DFT results

We ran ωB97X-D3(BJ) on the homogeneous gas-phase addition reaction W((CH3)3CN)2(N(CH3)2)2 + CH3OH → W((CH3)3CNH)((CH3)3CN)(N(CH3)2)2(CH3O) and found that its separation in the product of the hydrogen and oxygen atoms whose bond was cleaved is 2.26 Å, its Mayer bond order (MBO) of the cleaved H–O bond in the product is 0.00, its r_W–O (new bond, product geometry) is 2.02 Å, its Mayer bond order between the newly bonded W and O atoms in the product is 0.66, its r_H–N (new bond, product geometry) is 1.01 Å and its Mayer bond order between the newly bonded H and N atoms in the product is 0.93.
We ran PBEsol on HSE06 geometries on In on Ga's site next to S on O's site in beta-Ga2O3 (space group C2/m) (charge +1, spin 1/2, on the O site with 3 Ga at a mean 1.91 Å and the Ga site with 6 O at a mean 2.00 Å, about C1 symmetry, nucleus: Ga with 3 O at 1.81 to 1.83 Å and 1 S at 2.23 Å, 2.23 Å from the atom with the most spin) (remark: this charge is never the stable one) and found that its ⁶⁹Ga quadrupole coupling constant is 28.3 MHz and its spin-up minus spin-down electron count in the atom's Voronoi cell is 0.003 electrons.
When a Ga atom (bonded to 4 O; 3.71 Å from the defect) at interstitial H (charge -1; as H on metal; nearest metals Ga at 1.7 Å, Zn at 1.8 Å, Ga at 2.8 Å, Ga at 3.0 Å and Ga at 3.1 Å) in amorphous phase of In-Ga-Zn-O with 1:4:1 cation stoichiometry is calculated with r2SCAN meta-GGA (remark: not checked against measurements; a learned potential made the glass; usually not the lowest form at this charge; without the cell's charged background, about 0.2 eV higher per unit of positive charge; with the core hole its sign may differ), the initial-state ΔBE(Ga 1s) vs. the Ga mean in the defect-free film is -0.53 eV and the Ga 1s binding energy shift without final-state effects, relative to the same atom in the absence of the defect is -0.01 eV.
When Co(acac)2 adsorbed on Co/Si-terminated CoSi(100) precovered with 14.1 Si per nm² (1.56 nm² cell, acac: acetylacetonate) is calculated with RPBE//rev-vdW-DF2 (remark: the same calculation in rev-vdW-DF2 missed its lab check on clean surfaces; the surface itself rearranges; an adsorbed state may be short-lived), the adsorption energy E_ads (negative = bound) is 0.29 eV and the ΔE_ads relative to the clean surface (positive = weaker adsorption) is 0.51 eV.